Calculated properties

Q: What does CCSD(T)//ωB97X-D3(BJ) give for the gas-phase reaction HfCpCl3 + cyclo[NHSiH2NHSiH2] → Hf(cyclo[NSiH2NHSiH2])Cl3 + CpH (second reactant: a molecular model of a silazane ring of two Si; surface modeled: silicon nitride) (remark: not checked against measurements; a structure keeps a stray imaginary mode)?
A: The reaction enthalpy at 298 K is 62.3 kJ/mol.

Q: What does r²SCAN+rVV10 give for the reaction P-O + HF → P-F + H-O of one molecule with one P-O bond in Si28B6P4O75 glass (a borophosphosilicate with Si, B and P in the atomic proportions 14:3:2) (at one 1.57 Å bond picked as typical, with the attacked P bonded to 4 O, and the leaving O to 1 P and 1 Si at an angle of 134° to the bond, before the molecule comes) (remark: the glass is a bond-switching model)?
A: The Bader charge of the attacked P is 3.76 e and the Bader charge of the leaving O is -1.59 e.

Task: estimate the scalar-relativistic LDA result for an isolated Ge⁰–Ba⁰ atom pair (lowest electronic state found, relative to the separated-atom limit) (remark: not checked against measurements).
Answer: interaction energy (2.2 Å apart) -0.518 eV, interaction energy (2.4 Å apart) -1.321 eV and interaction energy (2.6 Å apart) -1.868 eV

Task: estimate the RPBE//r²SCAN+rVV10 result for the reaction Al* + 3 F* + 3 HCl(g) → Al vacancy + AlCl3(g) + 3 HF(g) at a top Al atom (originally bonded to 3 F and 3 O) on fluorinated α-Al2O3(0001), with 10.2 F per nm² (in a rebuilt form of the surface, 1.37 nm² cell) (remark: r2SCAN+rVV10 missed its lab check on which materials etch; the starting site has a lower form; the surface has many rebuilt forms, and lower ones may exist).
Answer: overall reaction energy per atom removed 3.46 eV

Task: estimate the RPBE on rescaled r²SCAN geometries result for a free-standing wire, 0.61 nm across and running along [111], of scandium trialuminide (Al3Sc) (space group Pm-3m, No. 221) (12 atoms per unit cell, composition Al9Sc3, T = 300 K, transport along the wire axis) (remark: not checked against measurements; functionals differ widely on its moments).
Answer: ballistic conductance 1.84 G₀, ballistic conductance per cross-sectional area 0.480 ×10¹⁵ S/m², ratio to the bulk's ballistic conductance per area 0.897, ratio to the bulk's conductivity (at the same constant relaxation time) 0.450 and share of the ballistic conductance in the majority spin channel 30 %

Q: What does HSE06 on r²SCAN geometries give for a Zn atom (neighbours O at 1.97, 2.04, 2.08 and 2.16 Å; nearest metal Ga at 3.15 Å; 3.43 Å from the defect) at interstitial H (charge +1; as a hydroxyl; nearest metals Ga at 2.4 Å, In at 2.7 Å, In at 2.7 Å, Ga at 3.0 Å and Zn at 3.3 Å) in amorphous In-Ga-Zn oxide (In:Ga:Zn = 1:3:2) (remark: such values missed their lab check; a learned potential made the glass)?
A: The quadrupole coupling C_Q of ⁶⁷Zn is 34.5 MHz and the field-gradient asymmetry η is 0.42.

Q: What does RPBE on rescaled rev-vdW-DF2 geometries give for substitutional C at a top-layer Si site of Co/Si-terminated CoSi(100) (remark: the same calculation in rev-vdW-DF2 missed its lab check on pure metals; the clean slab may be magnetic)?
A: The substitution energy (C taken from gaseous CH4 minus 2 H2, Si returned to solid Si) is 3.85 eV.

Task: estimate the transition-state theory on HSE06-D3(BJ)//r²SCAN+rVV10 result for tetrakis(dimethylamido)hafnium adsorbed on a full inhibitor layer of butylamine (bound by BuNH2 → C4H11N*; 1.7 per nm²) on a-Si3N4 surface bearing 4.3 NH2 groups and 4.3 NH groups per nm² (at a gas pressure of 10 Pa, in a 1.16 nm² simulation cell) (remark: not checked against measurements; one patch of a glass that a learned potential made; the reference layer relaxed to a lower form; the slab has a lower form; with estimated vibrations).
Answer: log10 of the equilibrium fractional coverage by the intact molecule, ignoring reactions (250 °C) -8.7

Task: estimate the rev-vdW-DF2 result for an ordered monolayer of the phosphonic acid C8H19O3P (R-PO(OH)2 → RPO3H* + ½ H2, R = octyl) on adsorbate-free Co(0001) surface (1-molecule cell, 4.76 molecules/nm²) (remark: this kind of calculation missed its lab check; such tilts were far too large).
Answer: tilt of the tails from the surface normal 21 degrees

Q: What does RPBE//rev-vdW-DF2 give for SiF adsorbed on the Ru(0001) surface (remark: the same calculation in rev-vdW-DF2 missed its lab check)?
A: The formation energy (against HF(g), SiH4(g) and H2(g)) is -2.37 eV.

Task: estimate the HSE06 ΔSCF result for the mean line of the regular Si atoms inside the amorphous Si3N4 in a stack of Si3N4/Al0.25Ga0.75N structure with polar interfaces (remark: one small model of the interface).
Answer: core-level Si 2p binding energy (from the valence band maximum of Al0.25Ga0.75N, calibrated to one measured line) 99.85 eV

Task: estimate the r²SCAN + dilute-defect thermodynamics result for PdSi (space group Pnma) (0.2 at.% excess Si) (remark: this method missed its lab check on diffusion in compounds).
Answer: effective activation energy at 300 °C of diffusion by the Si vacancy, formation plus migration (along c) 2.65 eV, effective activation energy at 300 °C of diffusion by the Pd interstitial, formation plus migration (along c) 4.36 eV and effective activation energy at 300 °C of diffusion by the Si interstitial, formation plus migration (along c) 2.58 eV

Q: What does ωB97M-V//ωB97X-D3(BJ) give for gaseous Sn(NMe2)⁺ (cation of: (dimethylamido)tin)?
A: The ground-state spin multiplicity is 1.

Q: What does PBEsol (partly with r²SCAN force constants) + T-matrix and Boltzmann transport give for an interstitial copper atom in carbon (C) (space group Fd-3m, No. 227) (charge state +1, free-carrier scattering neglected, defect concentration 1 × 10²⁰ cm⁻³, T = 300 K, RTA) (remark: the same calculation in r2SCAN missed its lab check on dopants that give free carriers; may not be converged in the phonon mesh; from a small supercell, whose images affect the defect strongly; rough, as a distortion around the defect is nearly unstable)?
A: The phonon frequency (below which 50% of the heat is carried) is 11 THz and the phonon mean free path (below which 50% of the heat is carried) is 97 nm.

Task: estimate the r²SCAN+rVV10 result for a top Hf atom (originally bonded to already come out onto the surface, 6.3 Å from its site, and has 6 F) carrying 4 hfac (the surface has 4 F fewer) on fluorinated monoclinic HfO2(-111), with 18.3 F per nm² (in a rebuilt form of the surface, 1.31 nm² cell) (remark: crowded by its periodic images; the surface has many rebuilt forms, and lower ones may exist; the surface is metastable, as it has a lower form).
Answer: Bader charge of the Hf atom 2.85 e, total Bader charge of the ligands -2.78 e, outward displacement of the Hf atom 1.01 Å, length of the Hf atom's shortest bond to the surface 2.10 Å and number of the Hf atom's remaining bonds to the surface 1

Q: What does optB88-vdW//PBE0-D3(BJ) give for the gas-phase reaction SiH2(CH3)2 → SiH2CH3 + CH3 (remark: not checked against measurements)?
A: The reaction enthalpy at 298 K is 357.8 kJ/mol.

Q: What does r²SCAN + T-matrix give for indium incorporated on the gallium sublattice in monoclinic gallium oxide (octahedral Ga site, neutral charge state) (remark: not checked against measurements)?
A: The resonant phonon-scattering frequency is 3.1 THz.

Q: What does transition-state theory on rev-vdW-DF2//r²SCAN+rVV10 give for the reaction C6H6 → C6H5* + H* (by C-H scission) on bare Cu(111) (0.88 nm² cell, gas at 10 Pa) (remark: this method missed its lab check on sticking probabilities)?
A: The Arrhenius activation energy of the reaction from the adsorbed state (250 °C) is 1.49 eV, the log10 of the rate constant of the reaction from the adsorbed state in s⁻¹ (250 °C) is -1.7, the log10 of the reverse rate constant in s⁻¹ (250 °C) is 7.2 and the log10 of the reaction probability per collision (250 °C) is -12.3.

Task: estimate the r²SCAN+rVV10 result for the reaction O-H* + MoO2Cl2 → O-MoO2Cl* + HCl at a full inhibitor layer of pivalic acid (bound by tBuCOOH + OH* → C5H9O2* + H2O; 2.8 per nm²), less one molecule per cell, on a-SiO2 slab with 4.1 surface OH per nm² (1.45 nm² of surface per supercell) (remark: one patch of a glass that a learned potential made; the slab has a lower form).
Answer: Bader charge of the reacting O atom at the transition state -1.43 e, Bader charge of the reacting H atom at the transition state 0.51 e, Bader charge of the reacting Mo atom at the transition state 2.61 e and Bader charge of the reacting Cl atom at the transition state -0.52 e

Task: estimate the detailed balance with unit sticking on RPBE//rev-vdW-DF2 result for Ir(MeCp)(chd) adsorbed on Ir(211) (chd: 1,3-cyclohexadiene) (remark: the same calculation in rev-vdW-DF2 missed its lab check on binding energies; some starts fell apart, so it may be short-lived).
Answer: log10 of the desorption rate constant in s⁻¹ (200 °C) -1.6, log10 of the desorption rate constant in s⁻¹ (300 °C) 2.1 and log10 of the desorption rate constant in s⁻¹ (400 °C) 4.7

Task: estimate the r²SCAN on HSE06 geometries result for a pair made of an interstitial fluorine atom and a gold substitutional in diamond cubic silicon (charge 0, spin 1, about Cs symmetry, nucleus: Si with 4 Si at 2.36 Å, 3.72 Å from the atom with the most spin, mean of 2 alike) (remark: the ground state is unsure; the isotropic part lacks core polarization).
Answer: isotropic ²⁹Si hyperfine coupling a -8.95 MHz and axial ²⁹Si hyperfine coupling b (A∥ = a + 2b) -1.35 MHz

Task: estimate the r2SCAN result for an O atom (bonded to 1 In, 1 Ga and 1 Zn; 2.11 Å from the defect) at interstitial H (charge -1; as a hydroxyl; nearest metals Zn at 2.4 Å, Zn at 2.5 Å, In at 2.8 Å, In at 2.9 Å and In at 2.9 Å) in amorphous In-Ga-Zn oxide (In:Ga:Zn = 2:2:1) (remark: not checked against measurements; a learned potential made the glass; metals trap two of the electrons, and in HSE06 such forms are almost never as stable as charge +1; includes a lasting rearrangement of the glass; without the cell's charged background, about 0.2 eV higher per unit of positive charge; with the core hole its sign may differ).
Answer: initial-state O 1s binding-energy shift (relative to its element's mean in the defect-free film) -0.21 eV and initial-state O 1s binding-energy shift (relative to the same atom without the defect) -0.09 eV

Task: estimate the ωB97M-V//ωB97X-D3(BJ) result for gaseous CH3 (name: methyl radical).
Answer: adiabatic ionization energy 9.74 eV and adiabatic electron affinity 0.05 eV

Task: estimate the PBEsol on HSE06 geometries result for a pair made of a vacancy on the silicon sublattice and phosphorus incorporated on the germanium sublattice in zinc-blende Si0.5Ge0.5 (an ordered alloy, charge 0, spin 1/2, about Cs symmetry, nucleus: Ge with 3 Si at 2.40 Å, with the most spin).
Answer: net spin on the atom (in its Voronoi cell) 0.306 electrons